First-principles data

[r2SCAN meta-GGA] V2Ru3In (P4/mmm, no. 123) (remark: the magnetic order is undecided): magnetic moment = 0.12 μB/atom
[r2SCAN meta-GGA] wurtz-stannite Ag2CdSiS4: magnetic moment = 0.00 μB/atom
[HSE06 hybrid DFT] Y15Ag16BiSe32 (P1, no. 1): magnetic moment = 0.00 μB/atom
[r2SCAN+rVV10] RhPdB (Pmmn): magnetic moment = 0.00 μB/atom